polar orthorhombic (Pca21) ZrO2 with Ba on 6.25% of the cation sites and compensating vacancies on 3.12% of the O sites, (111) film at 0% biaxial strain, one quasi-random Zr30Ba2O62 cell by HSE06 on r²SCAN+rVV10 geometries (remark: not checked against measurements) => calculated energy gap (counting any defect levels) 5.2 eV
wurtzite-type AlN with magnesium substituted on 16.7% and tantalum on 8.33% of the cation sites, (0001) thin film under -2% biaxial strain, one quasirandom Al36Mg8Ta4N48 supercell by PBEsol (remark: the same calculation in HSE06 missed its lab check) => calculated energy gap (counting any defect levels) 1.8 eV
charge-compensated La/Ti co-doped polar orthorhombic HfO2 (Pca2_1) with La on 12.5% and Ti on 6.25% of cation sites and vacancies on 3.12% of O sites, 0 GPa, Hf26La4Ti2O62 quasirandom supercell, single configuration by r²SCAN (remark: not checked against measurements; the polar phase is strongly distorted) => calculated energy gap (counting any defect levels) 3.3 eV
Be-doped rock-salt MgO (4 Be replacing Mg in 16 formula units), (001) thin film clamped to the TiN substrate lattice, modeled by one SQS in space group P1 by LDA (remark: not checked against measurements) => calculated energy gap 4.8 eV
monoclinic (P21/c) Hf0.5Zr0.5O2 with Y on 6.25% and Ga on 6.25% of cation sites and compensating vacancies on 3.12% of O sites, 0 GPa, Hf14Zr14Y2Ga2O62 quasirandom supercell, single configuration by HSE06 (remark: not checked against measurements) => calculated energy gap (counting any defect levels) 5.5 eV
rutile TiO2 supercell (8 formula units) with 2 Y and 1 Mo substituting for Ti atoms, lowest-energy configuration found, zero stress, space group Imm2 by DD-PBE0 on r²SCAN+rVV10 geometries (remark: not checked against measurements) => calculated energy gap 4.0 eV
Ruddlesden–Popper (RP) compound Sr3Zr2O7, (001) film at 0% biaxial strain, space group Cmc21 by DD-PBE0 on r²SCAN+rVV10 geometries (remark: not checked against measurements) => calculated energy gap 6.0 eV
wurtzite-type GaN with magnesium substituted on 25% and hafnium on 25% of the cation sites, 0 GPa, one Ga24Mg12Hf12N48 quasirandom supercell, spatially uniform +P to −P switching through P6_3/mmc by HSE06 on r²SCAN+rVV10 geometries => calculated energy gap (at the transition state) 2.6 eV
polar orthorhombic (Pca21) Hf0.5Zr0.5O2 with Sc on 6.25% of the cation sites and compensating vacancies on 1.56% of the O sites, (001) film at -3% biaxial strain, one quasi-random Hf15Zr15Sc2O63 cell, uniform polarization reversal with the polar and spacer layers swapping roles by HSE06 on r²SCAN+rVV10 geometries => calculated energy gap (at the transition state) 5.4 eV
layered hexagonal (held flat) AlN with Ca on 8.33% of the cation sites and Hf on 8.33% of the cation sites, stress-free, one quasi-random Al40Ca4Hf4N48 cell by HSE06 on r²SCAN+rVV10 geometries (remark: this method missed its lab check) => calculated energy gap (counting any defect levels) 3.2 eV
tetragonal HfO2 in P42/nmc with Mo at 12.5% of the cation sites and cation vacancies at 6.25% of the cation sites for charge neutrality, 0 GPa, Hf26Mo4O64 quasirandom supercell, single configuration by HSE06 (remark: not checked against measurements; the tetragonal cell is distorted, and is tetragonal only on average) => calculated energy gap (counting any defect levels) 3.6 eV
monoclinic (P21/c) ZrO2 with In on 12.5% of the cation sites and compensating vacancies on 3.12% of the O sites, stress-free, one quasi-random Zr28In4O62 cell by HSE06 on r²SCAN+rVV10 geometries (remark: not checked against measurements) => calculated energy gap (counting any defect levels) 5.0 eV
antipolar o-HfO2 (Pbca), in-plane cell vectors of the polar phase's (001) plane scaled by -3% biaxial strain, own orientation of lowest energy by HSE06 on r²SCAN+rVV10 geometries (remark: not checked against measurements) => calculated energy gap 6.1 eV
sphalerite-type Al0.83Sc0.17N with Ga occupying 8.33% of the cation sublattice, 0 GPa, Al36Sc8Ga4N48 quasirandom supercell, single configuration by HSE06 on r²SCAN+rVV10 geometries (remark: this method missed its lab check) => calculated energy gap (counting any defect levels) 4.3 eV
monoclinic (P21/c) ZrO2 with Gd on 12.5% and Si on 6.25% of cation sites and compensating vacancies on 3.12% of O sites, 0 GPa, Zr26Gd4Si2O62 quasirandom supercell, single configuration by LDA (remark: not checked against measurements; 4f levels left out) => calculated energy gap (counting any defect levels) 3.7 eV
Ba-doped antipolar orthorhombic Pbca HfO2 with 3.12% Ba on the cation sites and 1.56% charge-compensating O vacancies on the O sites, lattice-matched to the polar phase's (001) plane under -1% biaxial strain, own minimum-energy orientation, cation disorder from a single Hf31BaO63 SQS by HSE06 on r²SCAN+rVV10 geometries (remark: not checked against measurements) => calculated energy gap (counting any defect levels) 5.8 eV